adsorbate-free Si(001)-(2×1), reaction PH3(g) → PH2* + H* (dissociative adsorption; PH2 goes to the Si atom and H to the Ge atom) at neighbouring atoms of two dimers in one row (bare Si and bare Ge), A = 2.36 nm² per surface cell by r2SCAN+rVV10 (remark: a state with two lone dangling bonds may have a lower, spin-polarized form) -> ZPE contribution to the overall reaction energy, from the separated reactants to the product 0.05 eV
α-cristobalite SiO2(101) with 4.9 single silanols per nm², reaction O-H* + CoCp2 → O-Co(C5H5)* + CpH (first ligand exchange), 1.63 nm² cell by r2SCAN+rVV10 (remark: its electronic state is in doubt) -> ΔZPE of reaction (separated reactants → separated products) -0.04 eV